When the FeCo3Ge (001) surface [Cmcm, no. 63] (film 7.9 angstroms in thickness) is calculated with optB88-vdW, the near-Fermi-level density of states (DOS, window half-width ≈ 0.2 eV) is 0.982 states/eV per atom, the spin polarization near the Fermi level is -56.45 % and the largest on-site spin moment is 2.932 Bohr magnetons. When a (110) film of GdCrO4 (~10 Å thick) is calculated with PBEsol, the near-Fermi-level density of states (DOS, window half-width ≈ 0.2 eV) is 0.598 states/eV per atom, the spin polarization near the Fermi level is 98.17 % and the largest on-site spin moment is 6.888 Bohr magnetons. We ran vdW-DF2 on the neutral point defect v_{P} (next to 4 Ga) in ordered Ga0.75Al0.25P0.75Sb0.25 [R3m, no. 160] (supercell size: 32 atoms) (remark: doubtful: the moment doesn't fit the electron count, so bands are partly filled on this k-mesh) and found that its net μ_spin per cell is 0.557 Bohr magnetons and its largest on-site spin moment is 0.077 Bohr magnetons. When the neutral point defect v_{P} (site 2 of 2) in Al3N2P [Cm, no. 8] (36 atoms per supercell, pure elements as reference) is calculated with r²SCAN, the formation enthalpy is 1.89 eV.